formula	system	theory	remark	interaction energy ΔE_int at 1 Å [eV]	interaction energy ΔE_int at 1.1 Å [eV]	interaction energy ΔE_int at 1.2 Å [eV]	interaction energy ΔE_int at 1.3 Å [eV]	interaction energy ΔE_int at 1.4 Å [eV]	interaction energy ΔE_int at 1.5 Å [eV]
an isolated pair of neutral P and Ca atoms	lowest electronic state found, relative to the separate atoms	scalar-relativistic CCSD(T)	not checked against measurements	82.11	52.66	34.34	22.93	15.70	10.97